We ran AM05 on trigonal BaCa2F6 (barium calcium fluoride) (P-3m1, trigonal) (+1.6% biaxial strain in the (0001) plane) and found that its computed minimum direct band gap is 6.960 eV. When monoclinic Ta2Br (tantalum bromide) (C2/m, monoclinic) is calculated with SevenNet-l3i5 (machine-learned potential), the formation energy from the elements is 0.08 eV atom⁻¹. We ran SevenNet-l3i5 (machine-learned potential) on tetragonal AsPPd2Sr (P4mm, tetragonal) and found that its formation energy from the elements is -0.79 eV atom⁻¹. When MnSnSe3 (R3) (no spin) is calculated with PBE, the atomic volume is 22.5 Å³/atom. When MgAl2NbO6 (R32) is calculated with SCAN, the computed bandgap energy is 0.00 eV. When orthorhombic Mn3O4 (manganese oxide) (Fdd2, orthorhombic) is calculated with PBEsol (remark: doubtful), the hole conductivity effective mass (directional harmonic mean) is 3.334 m_e. We ran PET-OMat-S (machine-learned potential) on monoclinic Fe3CoPd8 intermetallic (P2/m, monoclinic) and found that its Voigt–Reuss–Hill shear modulus is 69.40 GPa and its VRH-averaged elastic modulus E is 179.5 GPa. When rock-salt AsLa (Fm-3m, cubic) is calculated with RPBE, the formation energy from the elements is -1.56 eV atom⁻¹. Experiment gives AsLa (Fm-3m) a formation enthalpy of -73 kcal/mol, or -1.58 eV/atom (NaCl structure). When rhombohedral Li2AuPtCd4 intermetallic (R3m, rhombohedral) is calculated with PET-OMAD-S (machine-learned potential), the stiffness matrix element C44 is 19.40 GPa, the VRH Poisson's ratio is 0.377, the speed of sound (longitudinal, polycrystalline) is 2.989 km s⁻¹, the polycrystalline transverse sound velocity is 1.327 km s⁻¹ and the Debye temperature derived from elastic moduli is 172.7 K. We ran vdW-DF-cx on Ta2Zr3C5 (P-6m2) (remark: doubtful: it includes the strain energy of another functional's geometry) and found that its formation energy from the elements is -0.28 eV atom⁻¹. We ran PBEsol on BAlAsBi (R3m) and found that its stiffness matrix element C33 is 165.5 GPa and its stiffness matrix element C44 is 36.27 GPa. We ran PET-MAD-S 1.6 (machine-learned potential) on rock-salt TiN (Fm-3m) (-3% biaxial strain in the (001) plane) (remark: without LO-TO splitting) and found that its highest optical phonon frequency at Γ is 624 cm^-1. When SnPBr (P3m1) (at 0.5 GPa) is calculated with r2SCAN+rVV10, the relative change in volume ΔV/V0 is -1.901 %. When orthorhombic AuSn8Sb (gold tin antimonide) (C222, orthorhombic) is calculated with SCAN (remark: doubtful: the k-mesh, or the interpolation on it, may be too coarse), the N(E) within ~0.2 eV of EF is 0.508 states/eV per atom. When monoclinic Hg2ZnTe3 (mercury zinc telluride) (C2, monoclinic) (-2% biaxial strain in the (100) plane) is calculated with PBEsol, the longest Te bond length in the first coordination shell is 3.038 Å and the strain along the (100) plane normal is 1.739 %. When Mn2ZnTe3 (P-3m1) is calculated with HSEsol, the highest spin moment of any atom is 4.368 μB.